First-principles data

## Zr3Tl2C2 (#166), (0001) face
DFT (r2SCAN) results
E_surf: 0.5 J/m²

## Pd2Bi3 (P63/mmc), (10-10) surface
DFT (r2SCAN) results
E_surf: 0.5 J/m²

## BaZr5P6 (#164), (10-12) face
DFT (r2SCAN) results
E_surf: 1.1 J/m²

## Ca4Zn2As2Te3 (P-3m1), (10-12) surface
DFT (r2SCAN) results
E_surf: 0.5 J/m²

## FeSi-type PdAl, (100) face
DFT (r2SCAN) results
E_surf: 1.5 J/m²

## La2Th2Ge3 (#199), (110) face
DFT (r2SCAN) results
E_surf: 1.1 J/m²

## B23C18N23 (Cm), (101) surface
DFT (r2SCAN) results
E_surf: 0.6 J/m²

## Zr2O (#141), (105) face
DFT (r2SCAN) results
E_surf: 1.9 J/m²

## TaNiP (#62), (112) face, spin-paired calculation
DFT (PBEsol) results
E_surf: 1.9 J/m²

## LuGaZrSn4O13 (C2/m), (101) surface
DFT (r2SCAN) results
E_surf: 1.2 J/m²

## Zr2Ti19Al39 (#25), (010) face
DFT (r2SCAN) results
E_surf: 1.9 J/m²

## Pd9Pt2Ge2Te4 (#42), (100) face
DFT (r2SCAN) results
E_surf: 0.1 J/m²